Calculated properties

We ran r2SCAN and r2SCAN+rVV10 on ordered CuGaTe1.5S0.5 (No. 5) and found that its RI for light linearly polarised in the direction θ = 20° (from z), φ = 0° (from x) is 3.244, its nb is 3.251 and its RI for light linearly polarised in the direction θ = 70° (from z), φ = 180° (from x) is 3.308.
When KTbGeS4 (P21) is calculated with r2SCAN, the RI for light linearly polarised in the direction θ = 3° (from z), φ = 0° (from x) is 1.955, the nb is 2.196 and the RI for light linearly polarised in the direction θ = 87° (from z), φ = 180° (from x) is 2.250.